DFT results

Formula & Space group & Method & Result \\
\hline
Al7BN8 & Cm & DFT (r2SCAN) & m$_h$* (∥ a) 0.54 m₀; hole effective mass along the b axis 3.5 m₀; effective mass of holes along c* 3.6 m₀ \\
TlLuSe$_2$O$_8$ & P-3m1, #164 & DFT (r2SCAN) & basal-plane hole effective mass 14 m₀; hole effective mass along the c axis 8.5 m₀ \\
C13H20O6S & P-1 & r2SCAN+rVV10 & m$_h$* (16° from b) 41 m₀; m$_h$ at 12° to [100] 42 m₀ \\
Sm4O4Se3 & Amm2 & DFT (r2SCAN) & hole effective mass along the b axis 0.43 m₀; m$_h$* (∥ a) 0.56 m₀; hole effective mass along the c axis 3.1 m₀ \\
CsSm$_2$CuSe$_4$ & #63 & r2SCAN+rVV10 & m$_h$* (∥ a) 0.55 m₀; hole effective mass along the c axis 1.6 m₀; hole effective mass along the b axis 2.9 m₀ \\
NaLiBaGeS4 & I-4 & DFT (r2SCAN) & basal-plane hole effective mass 1.4 m₀; hole effective mass along the c axis 2.0 m₀ \\
CsBBr$_3$ & Pnnm, #58 & r2SCAN+rVV10 & m$_h$* (∥ a) 1.7 m₀; hole effective mass along the c axis 10 m₀; hole effective mass along the b axis 24 m₀ \\
KP & P2$_1$2$_1$2$_1$, #19 & r2SCAN+rVV10 & m$_h$* (∥ a) 0.51 m₀; hole effective mass along the b axis 3.7 m₀; hole effective mass along the c axis 3.8 m₀ \\